Computed values

When an O atom (bonded to 1 In and 2 Ga; to 2 In and 2 Ga without the defect; 3.11 Å from the defect) at an O vacancy (charge 0; the missing O was bonded to 2 In and 2 Ga; nearest metals Ga at 1.6 Å, In at 1.8 Å, In at 2.5 Å, Ga at 2.8 Å and Zn at 2.9 Å) in amorphous In-Ga-Zn-O (In:Ga:Zn = 2:3:1) is calculated with r2SCAN meta-GGA (remark: such values missed their lab check; a learned potential made the glass), the quadrupole coupling C_Q of ¹⁷O is 5.13 MHz and the field-gradient asymmetry η is 0.82.